Calculated properties

According to PET-MAD-S 1.6 (machine-learned potential), TiNb5C3N3 (Cm) ((010) biaxial strain, ε = -1.6%) has a volume of 10.8 Å3/atom.
At the PBE level, SnGeSi2O8 (Pmmm) (+0.75% shear strain between [100] and [001]) shows an average distance from each atom to its closest neighbor of 1.845 Å, a minimum first-shell coordination distance d_min of Si of 1.759 Å and a distance from silicon to the furthest atom in its first coordination sphere of 1.970 Å.
According to SevenNet-l3i5 (machine-learned potential), ScSbO4 (I-4) has a volume of 27.2 Å3/atom.
At the PBE+rVV10L level, NbWHf2Ge8 (Pmmm) shows a ΔH_f of -0.24 eV atom⁻¹.
At the r2SCAN level, Sr4Fe6O13 (Fmm2) shows a calculated E_CBM − E_VBM over the mesh k-points only (may exceed the true E_g, taken as 0 if below 0.1 eV) of 2.20 eV.
At the PBE0@PBE level, chalcopyrite AgGaS2 (I-42d) (+2% biaxial strain in the (001) plane) shows a calculated lowest direct band-gap energy E_dir of 2.653 eV. In the lab, unstrained AgGaS2 (chalcopyrite, I-42d) shows a band gap of 2.6 eV (direct, approximate).
At the PW91 level, CdMnSe2 (R3m) shows a ΔH_f of -0.47 eV atom⁻¹.
According to PBE, SnPbSeTe (P4/mmm) has a volume of 31.8 Å3/atom.
At the PBEsol level, RuCoNi (Cm) shows a volume of 11.5 Å3/atom.
At the HSE06@PBE level, W4S5Se3 (P3m1) ((0001) biaxial strain, ε = -2%) shows a calculated bandgap of 1.15 eV.
According to CHGNet 0.3.0 (machine-learned potential), pyrochlore La2Ti2O7 (ε_[110] = +1%, uniaxial) has a strain energy of 0.667 meV/atom and a σ_uniaxial (tensile > 0) of 1.582 GPa.
According to PBE+D3(BJ), BiSbTe3 (R3m) has an a-axis length of 4.330 Å, a cell length c of 30.04 Å, a crystal density of 7.287 g cm⁻³ and an average distance from each atom to its closest neighbor of 3.063 Å.
At the r²SCAN+rVV10 level, Ge2Si5C5 (P3m1) (2 GPa) shows a ΔV/V of -2.692 %.
According to HSE06, NaNdO2 (I41/amd) has a calculated bandgap of 3.80 eV.
At the PET-OMat-S (machine-learned potential) level, hawleyite (CdS) ((110) biaxial strain, ε = +1.5%) shows a strain energy of 3.168 meV/atom and an avg. in-plane stress (+ = tension) of 1.279 GPa.
According to PBE, Cu2SnTe3 (Cc) has a DOS near E_F (about ±0.4 eV) of 0.290 states/eV per atom.
According to PET-OMAD-S (machine-learned potential), MgPd6Au (P4/mmm) (+1.5% biaxial strain in the (110) plane) has a volume of 15.2 Å3/atom.
According to GFN1-xTB (tight binding), β-Si3N4 (P63/m) ((10-10) biaxial strain, ε = +2%) (remark: doubtful) has a CBM effective mass of 1.37 m_0. Measurements on Si3N4 (amorphous) find an electron mass of 0.5 m_e (film, approximate value).
At the B3LYP level, MoWSSe3 (P3m1) (ε_[0001] = +3%, uniaxial) shows a calculated lowest direct band-gap energy E_dir of 1.809 eV.
At the PBEsol level, NbTiN2 (P-6m2) shows a softest optical mode frequency at q = 0 (negative if unstable) of 204.3 cm-1.
According to r2SCAN, HfNb2N3 (P4/mmm) (4.5 GPa) has an a-axis length of 3.124 Å, a cell length c of 13.34 Å, a crystal density of 10.37 g cm⁻³, an average distance from each atom to its closest neighbor of 2.188 Å, a minimum first-shell coordination distance d_min of Hf of 2.196 Å and a distance from hafnium to the furthest atom in its first coordination sphere of 2.229 Å.
At the PET-OMat-S+D3(BJ) (machine-learned potential) level, α-HgS ((0001) plane strained biaxially by -3%, remaining dimensions unchanged) shows a strain energy of 8.261 meV/atom and an avg. in-plane stress (+ = tension) of -2.049 GPa.
At the PBE level, Cr6PSb5 (R32) (remark: doubtful: it includes the strain energy of another functional's geometry) shows a ΔH_f of 0.06 eV atom⁻¹.
At the r2SCAN level, stannite Cu2CdGeSe4 (I-42m) shows an a-axis length of 5.777 Å, a cell length c of 11.09 Å, a crystal density of 5.638 g cm⁻³, an average distance from each atom to its closest neighbor of 2.440 Å, a minimum first-shell coordination distance d_min of Ge of 2.407 Å and a distance from germanium to the furthest atom in its first coordination sphere of 2.407 Å. Experiment gives it a = 5.748, c = 11.053 Å (α, stannite type) and a density of 5.45 g/cm³ (α, stannite type).